NaMoIO6 (P21212) (wavelength: 1064) was studied in crystal optics for second-harmonic generation (r2SCAN+rVV10's bands, shifted to HSE06's gap), where its walk-off angle along the optimal phase-matching direction at 1064 nm equals 12.0 degrees, its birefringence at a wavelength of 1064 nm equals 0.368 and its minimum phase-matchable second-harmonic wavelength λ_SH equals 282 nm.
Within crystal optics for second-harmonic generation (r2SCAN's bands, shifted to HSE06's gap), Si2B3O6N (R32) (wavelength: 1064) is found to have a walk-off angle along the optimal phase-matching direction at 1064 nm of 4.5 degrees, a birefringence at a wavelength of 1064 nm of 0.169 and a minimum phase-matchable second-harmonic wavelength λ_SH of 192 nm.